HSE06 predicts that a neutral interstitial O atom (O_i) in CASN (CaAlSiN3) [P21] (36-atom cell) has a largest displacement of a host atom of 0.555 Å.
optB86b-vdW gives an ultrathin sheet of tin sesquioxide (Sn2O3) [R-3] (2 layers) a valence band maximum below the vacuum level of 5.50 eV.
PET-OMAD-S (machine-learned potential) gives Mg4RuRhIrAu [P2/m] a K0 of 125 GPa.
HSE06 gives In7GeN6As2 [P1] (close pair) an electronic density of states near the Fermi level (within about 0.4 eV) of 0.050 states/eV per atom.
HSE06 gives Lu on the Y site (Lu_Y) in YMn2PN [Cmcm] (1 in 6) (remark: doubtful: it includes the strain energy of another functional's geometry) a substitution energy E_sub of 0.34 eV.
r²SCAN gives Ni on the Cu site (Ni_Cu) in stannite-type Cu2HgSnS4 (1 in 8) an a of 5.580 Å, a cell parameter along the c axis of 10.93 Å, a mean distance between the dopant and its 4 nearest neighbours of 2.247 Å and a volumetric strain based on volume per atom of -0.256 %.
r2SCAN+SOC gives the (001) surface of YPdGa [Pnma] (7.5 Å film) an electron work function of 3.19 eV.
rVV10 predicts that an ultrathin sheet of Ca2MnBr6 [C2/m] (2 layers) has a CBM depth below vacuum of 4.53 eV.